Computed values

| compound | symmetry | functional | remark | result |
|---|---|---|---|---|
| Ag2RhSiSe5 | P21 | r2SCAN+rVV10 | - | volume per atom 22.4 Å³/atom |
| monoclinic GeSiN2S | #5 | r2SCAN+rVV10 | - | enthalpy of formation -0.73 eV per atom |
| monoclinic Cu3VO5 | #13 | r2SCAN+U | the magnetic order is undecided | total magnetic moment per atom 0.00 Bohr magnetons per atom |
| cubic Cr3Al2C | #213 | DFT-r2SCAN | - | enthalpy of formation -0.07 eV per atom |